Q: What does DFT (r2SCAN) give for a (210)-oriented surface of β-brass (CuZn) in Pm-3m?
A: The surface energy per unit area is 1.54 J m-2.

Q: What does DFT (r2SCAN) give for ordered Cs0.5Na2Li0.5Lu4YO9 in C2/m?
A: The formation energy from the elements is -3.25 eV atom⁻¹.

Q: What does hybrid DFT (HSE06) give for Rb2MgO2 in I-42d?
A: The volume is 18.4 Å3/atom.

Task: estimate the DFT (r2SCAN) result for Ti2W3N5 in C2/m.
Answer: B_0 315 GPa

Task: estimate the DFT (r2SCAN) result for ordered Rb0.5Na0.5AlSi in Pmma.
Answer: magnetization M 0.00 Bohr magnetons per atom

Task: estimate the a fit to the RPA's screening (on r2SCAN's bands) result for wurtzite-stannite Cu2HgSiS4.
Answer: reciprocal screening length 1.29 Å⁻¹

Task: estimate the DFT (r2SCAN) result for IrMo2O6 in P42/mnm.
Answer: G 110 GPa and Young's modulus of elasticity 292 GPa

Q: What does DFT (r2SCAN) give for the SrScGe (001) surface in I4/mmm?
A: The surface energy per unit area is 0.40 J m-2.

Q: What does DFT (r2SCAN) give for NaSi6N4 in P1?
A: The formation energy from the elements is -0.80 eV atom⁻¹.

Task: estimate the DFT (r2SCAN) result for Pb(CO3)2 in I-42d.
Answer: B_0 13 GPa

Q: What does DFT (r2SCAN) give for Ca4Pt7Ga6 in Im-3m?
A: The magnetization M is 0.00 Bohr magnetons per atom.

Q: What does DFT (r2SCAN) give for Ca8Cd7As6Se6 in Cm?
A: The crystal density is 5.00 g cm⁻³, the energy relative to competing phases is 33 meV per atom and the energy of cohesion is 3.40 eV atom⁻¹.

Task: estimate the r2SCAN+rVV10 result for Ti4C3Sb2 in P63/mmc.
Answer: volume 15.0 Å3/atom

Experiment gives CdTiO3 (phase not stated) a bulk modulus of 214 GPa.
Task: estimate the r2SCAN+U+rVV10 result for ilmenite cadmium metatitanate.
Answer: B_0 176 GPa

Task: estimate the DFT (r2SCAN) result for Cu6Be17Ga in R3m.
Answer: magnetization M 0.00 Bohr magnetons per atom

Q: What does DFT (r2SCAN) give for Ni3Cu2Al5 in R-3m?
A: The crystal density is 5.99 g cm⁻³, the energy relative to competing phases is 19 meV per atom, the energy of cohesion is 4.48 eV atom⁻¹ and the density of states at the Fermi level is 0.27 per eV per atom.